1. HfW2S6 (P-31m): vdW-DF-C09 wavenumber of the lowest-lying optical phonon at the Brillouin zone centre (negative if imaginary) -76.11 cm⁻¹
2. AgWTaTi (P4mm), cell parameters taken from TiTaWRu: HSE06 density of states N(E) averaged over approximately EF ± 0.2 eV 0.789 states/eV per atom, ⟨vF⟩ 4.056 10⁵ m/s
3. InPt₃ (P6₃/mmc): LDA ΔHf -0.33 eV atom⁻¹
4. AgCuLa₂ (R3m): r2SCAN+rVV10 V/N 28.9 A^3/atom
5. Al₅As₃O₃ (Pmm2): LC-ωPBE V/N 18.8 A^3/atom
6. BeTe (beryllium telluride) (P3̄m1): r2SCAN+D3(BJ) wavenumber of the lowest-lying optical phonon at the Brillouin zone centre (negative if imaginary) 44.73 cm⁻¹
7. V₂HfN (P4/nmm), cell parameters taken from HfTa₂N: WC (remark: doubtful) density of states N(E) averaged over approximately EF ± 0.2 eV 0.955 states/eV per atom, near-EF spin polarization 11.77 %, maximum spin magnetic moment on a single atom 1.403 μB
8. chalcopyrite-ordered Ga₂AsSb: WC (remark: doubtful: the gap is so narrow that the bands may be crossed or inverted) theoretical band gap 0.08 eV [measured: GaAs0.5Sb0.5 (alloy, F-43m): band gap 0.81 eV]
9. Ca2Nb2O7 (C2/m): HSE06+BSE binding energy Eb of the lowest-energy direct exciton 1.585 eV, energy of the first bright exciton 4.348 eV, refractive index at λ = 589 nm from the Bethe–Salpeter equation 1.976 [measured: Ca2Nb2O7 (phase not stated): refractive index 2.16 (single crystal, middle principal value)]
10. ZnMgSc₂ (P4/mmm): PBEsol (remark: doubtful) ⟨vF⟩ 1.998 10⁵ m/s
11. RuNb₃ (P4/mmm): HISS V/N 16.6 A^3/atom
12. NiRu₅ (P4/mmm): r²SCAN theoretical band gap 0.00 eV
13. CuSiP2 (P-4m2): LDA θD from the mean sound velocity 436.5 K
14. SnTi₂Ca₂SiO₁₀ (C2): MACE-MPA-0 (machine-learned potential) V/N 12.8 A^3/atom
15. NaCaP (P-62m): PBEsol V/N 22.2 A^3/atom
16. NbCuO₃ (C2/m), (100) plane strained biaxially by +1.5%: r²SCAN maximum first-shell bond length around oxygen 2.066 Å, strain perpendicular to the (100) plane -0.605 %
17. MgCdGe₂BiAs₃ (P1): PET-OMat-S (machine-learned potential) polycrystalline shear wave velocity 1.957 km s⁻¹, θD from the mean sound velocity 214.0 K
18. KMg4Bi3 (R-3m): HSE06 theoretical band gap 0.46 eV
19. Al₂HgInZn₂ (P4mm): LDA (remark: doubtful: it includes the strain energy of another functional's geometry) enthalpy of mixing ΔH_mix from the P4/nmm end members ZnInAl and ZnHgAl -0.166 meV/atom
20. Nb₆VTi (P4/mmm): PET-MAD-S 1.6 (machine-learned potential) polycrystalline shear modulus in the Voigt-Reuss-Hill approximation 21.54 GPa, Hill Young's modulus EH 61.09 GPa, second-order elastic constant C11 150.8 GPa, second-order elastic constant C12 119.5 GPa, second-order elastic constant C13 103.4 GPa, second-order elastic constant C33 165.0 GPa
21. CsI2 (C2/m): r²SCAN wavenumber of the lowest-lying optical phonon at the Brillouin zone centre (negative if imaginary) 14.26 cm⁻¹, one-third of the trace of the high-frequency dielectric tensor 4.054, n_avg (long-wavelength limit, mean over directions) 2.014
22. PbK₂I₄ (C2/m): PBEsol theoretical lowest direct bandgap 2.562 eV
23. RhWTaTi (F4̄3m): r²SCAN V/N 15.7 A^3/atom
24. TiSe₂ (titanium diselenide) (R3m): r2SCAN+D3(BJ) mass density 5.174 g/cc, ⟨dNN⟩ 2.565 Å, lattice constant a 3.480 Å, c 18.89 Å, mean bond length between the Ti site and its 6 nearest neighbours 2.566 Å [measured: TiSe2 (hexagonal, P-3m1): density 5.26 g/cm³]